Simulation summary

At the HISS level, F_O in a-InGaZnO4 (host O site (original neighbors: Ga 1.84 Å, Zn 1.96 Å, In 2.19 Å), Fermi level: CBM, references: 1/2 F2, 1/2 O2) (remark: a learned potential made the glass; not checked against measurements; one site in one model) shows a formation energy in charge state +1 of -0.62 eV and a formation energy in charge state -1 of 1.52 eV.

At the DD-r2SCAN level, Pt on a lattice site in diamond cubic Si (ground-state structure at each charge state q) (remark: the spin is unsure) shows a lowest eigenvalue of the elastic dipole tensor in charge state -1, with the Fermi level at the VBM (positive for lattice expansion) of -8.1 eV, an intermediate principal value of the force dipole tensor (elastic dipole, positive for dilation of the crystal) in the -1 charge state, EF at the valence band top of -2.0 eV and a maximum eigenvalue of the elastic dipole tensor Pij for q = -1 and EF = E_VBM (positive = expansive) of 6.8 eV.